Simulation summary

Formula & Case & Functional & Remark & Result \\
\hline
sapphire (Al2O3) & O-site As, N↑ − N↓ equivalent to 0 μB at q = +1 and 1 μB at q = 0 & DD-r²SCAN & a lower electronic state was found; other motions may carry the capture; one vibration describes it poorly; such barriers missed their lab check, and real ones can be far lower & Marcus barrier for valence-band hole capture by the 0 charge state 0.69 eV \\
diamond cubic Si & interstitial Ca atom, charge 0, spin 1, about C3v symmetry, nucleus: Si with 4 Si at 2.35 to 2.36 Å, 5.97 Å from the atom with the most spin, mean of 6 alike & HSE06 & probably depends on the cell's size & atomic spin population (Voronoi partitioning) 0.009 electrons; integrated s spin density inside the atomic PAW sphere 0.002 electrons; p-projected spin magnetization within the atom's PAW sphere 0.001 electrons \\
4H-CSi & defect pair of C-site F and Si-site vanadium, 4H polytype, charge state -1, point group Cs & RPBE at r²SCAN's lattice & - & d(F–Si) at the defect 1.642 Å \\
(101)-oriented alpha-cristobalite SiO2 with 4.9 Q3 Si-OH surface sites per nm² & loss peak (mostly the O-H stretch of weakly hydrogen-bonded OH bonded to Si; the higher in wavenumber of 2 such) in the infrared difference spectrum (after less before, reacting groups only, field normal to the surface, 20 cm-1 line width) of the step O-H* + SiMe3(NC4H8) → O-SiMe2(NC4H8)* + CH4, 1.6 nm² per periodic cell & r²SCAN+rVV10 & not checked against measurements; the product may have lower forms & integrated IR intensity of a single line as high as the loss peak, per cell 8.4 km/mol \\